Calculated properties

orthorhombic Ag1 Al2 in #59 by r2SCAN meta-GGA -> mean Bader charge (Ag) -0.72 e, mean Bader charge (Al) 0.36 e